[r²SCAN] AgCu2MnSe4 [I-42m], platinum at the manganese position, on 1 of 4 sublattice sites: unit cell dimension a = 5.653 angstrom, lattice constant c = 11.15 angstrom, average distance from the impurity site to the 4 nearest atoms = 2.403 angstrom, lattice volume change on a per-atom basis = -0.050 %
[rVV10+U] ErCoSi2 [Cmcm]: cell volume per atom = 16 Å³/atom
[PBEsol] Sc2HfP2(100) [P4/mbm], 13.8 Å thin film: γ_surf = 2.1 J m-2
[r²SCAN] Cd7HgS7Se [Cm], neutral Cd vacancy (site 2 of 5), 32-atom cell: average outward movement of the atoms coordinating the defect site = -0.016 angstrom, greatest distance moved by any host atom = 0.149 angstrom